According to HSE06+D3(BJ), ordered Sr₀.₅Ca₀.₅O (112̄0) (No. 187) (8.5 Å film) has an IP of 3.17 eV. According to r²SCAN, InGaAlP₃ (010) (No. 8) (7.9 Å film) has a mean nearest-neighbour (NN) spacing of 2.367 Å, a slab thickness between the outermost nuclei of 6.462 Å and a minimum distance between any two atoms of 2.314 Å. At the PBEsol level, a sheet of ordered W₀.₅Mo₀.₅S₂ shows an enthalpy of formation of -0.95 eV per atom. At the WC level, a (110) film of AuInSn₂ (about 7 Å thick (on the ordered crystal's own axes), with Cu for the outermost In) (remark: doubtful) shows an electronic density of states near the Fermi level (within about 0.2 eV) of 0.532 states/eV per atom. According to PBEsol, Ti-site Mn in ZrTi₂N₃ (No. 71) (10% Mn) has an electronic density of states near the Fermi level (within about 0.4 eV) of 0.412 states/eV per atom, a DOS spin polarization near E_F of 1.61 %, a total spin magnetic moment of the cell of 3.933 μ_B and a largest single-site spin moment (m_max) of 3.584 μ_B. At the PBEsol level, the (10-10) surface of wurtzite InP (P63mc) (14.5 Å film) (remark: doubtful: it includes the strain energy of another functional's geometry) shows an E_surf of 0.59 J m-2. Experimentally, InP (F-43m) has a surface energy of 0.86 J/m² (single crystal, (110) face, indentation bend fracture). At the PBEsol level, In₂AlSb₃ (112̄0) (No. 156) (4.5 Å film) shows a CBM depth below vacuum of 3.76 eV. At the PET-MAD-S 1.6+D3(BJ) (machine-learned potential) level, P₂S₃ (No. 2) (remark: without LO-TO splitting) shows a highest phonon wavenumber at q = 0 (without LO–TO splitting) of 476 1/cm. At the LDA+SOC level, a sheet of HfSeTe (P3m1) (1 layer) shows an electron work function of 5.05 eV. According to PBE, ordered Zr₀.₅Ti₀.₅Si (100) (No. 31) (7.4 Å film) has an electronic density of states near the Fermi level (within about 0.2 eV) of 0.583 states/eV per atom. According to PBE+D3(BJ), ordered TaWSe₃.₅Te₀.₅ (No. 8) has a computed VBM–CBM gap of 0.00 eV. At the PBEsol level, a neutral O monovacancy (next to 2 Hf, 1 Nb and 1 Zr) in ordered Hf₀.₅Zr₀.₅NbO₄ (No. 6) (24-atom cell, from the pure elements) shows an energy of formation of 5.73 eV. According to r2SCAN+D3(BJ), a sheet of rhombohedral BiI₃ (1 layer) has a hole eff. mass (directional harmonic avg.) of 1.563 m_e. According to PBEsol, a neutral O vacancy (site 2 of 2) in Mg2SnGeO6 (R3) (40-atom cell) has a computed widest DOS gap near the Fermi level E_F of 2.090 eV and a computed HOMO-LUMO energy gap ΔE_HL of 2.090 eV. According to PBEsol, TiCoSi (No. 189) has an electronic density of states near the Fermi level (within about 0.2 eV) of 0.724 states/eV per atom. According to PBE+D3(BJ), Cl-site Te in ScCl₃ (No. 148) (under +1.5% of biaxial strain in the (0001) plane, 1 in 24) has an a-axis lattice constant of 6.447 Å, a c-axis lattice parameter of 17.88 Å, an avg. dopant–NN distance (2 neighbors) of 2.874 Å and a lattice volume change on a per-atom basis of 1.402 %. According to PBEsol, In2AsSb (Cm) has an electronic density of states near the Fermi level (within about 0.2 eV) of 0.415 states/eV per atom. At the r²SCAN level, the (110) surface of LiAlH4 (P-43m) (11.3 Å film) (remark: doubtful: it includes the strain energy of another functional's geometry) shows an E_surf of 0.25 J m-2. According to PBEsol+D3(BJ), SrCaPCl (No. 123) (remark: doubtful: the gap is so narrow that the bands may be crossed or inverted) has a computed smallest valence-to-conduction band gap at the same k-point of 0.143 eV. At the LDA level, NbWSi₄ (100) (No. 12) (16.0 Å film) shows an electronic density of states near the Fermi level (within about 0.2 eV) of 0.443 states/eV per atom. At the PET-MAD-S 1.6 (machine-learned potential) level, Ti3MoN2 (Imm2) shows a volume per atom of 12.3 Å³/atom. According to HSE06@PBE, Na₄MgTe₂Cl₂ (No. 139) has a computed VBM–CBM gap of 1.45 eV. According to PBE, ordered Mg₀.₅Cd₀.₅O (110) (No. 123) (11.5 Å film) has a CBM depth below vacuum of 3.82 eV. At the PBE level, C-site B (site 3 of 4) in Hf₆TaC₇ (No. 12) (14.3% B) shows an electronic density of states near the Fermi level (within about 0.4 eV) of 0.177 states/eV per atom. At the PBEsol level, the (010) surface of AlB3N2P2 (Cm) (4.6 Å film) shows a computed VBM–CBM gap of 0.32 eV. At the HSE06 level, the (10-10) surface of w-BN (P63mc) (6.6 Å film) shows a computed VBM–CBM gap of 5.45 eV. In experiments on bulk BN (phase not stated), the band gap is 5.9 eV (298 K). According to LDA, the (11-20) surface of NiPd (R-3m) (5.3 Å film) has an electronic density of states near the Fermi level (within about 0.2 eV) of 1.708 states/eV per atom, a DOS spin polarization near E_F of -82.61 % and a largest single-site spin moment (m_max) of 0.936 μ_B. According to PBEsol, ordered Rb₀.₅K₀.₅Re₂As₂ (No. 12) has an electronic density of states near the Fermi level (within about 0.2 eV) of 0.488 states/eV per atom. According to PBE, N-site Cl (next to 1 Ti and 5 Zr) in ordered Hf₀.₂Zr₀.₄Ti₀.₄N (No. 139) (20% Cl) has an a-axis lattice constant of 3.122 Å, a c-axis lattice parameter of 26.89 Å, an avg. dopant–NN distance (6 neighbors) of 2.899 Å and a lattice volume change on a per-atom basis of 17.34 %. At the r²SCAN level, NaCl-type MgSe (001) (16.3 Å film) shows a mean nearest-neighbour (NN) spacing of 2.689 Å, a slab thickness between the outermost nuclei of 13.86 Å and a minimum distance between any two atoms of 2.613 Å. At the GFN1-xTB (tight binding) level, ordered AlAs₀.₇₅P₀.₂₅ (No. 6) shows a volume per atom of 21.5 Å³/atom. According to PBE, La-site Sc (site 2 of 2) in C-type La₂O₃ (1 in 16) has an a-axis lattice constant of 11.31 Å, an avg. dopant–NN distance (6 neighbors) of 2.226 Å and a lattice volume change on a per-atom basis of -2.373 %.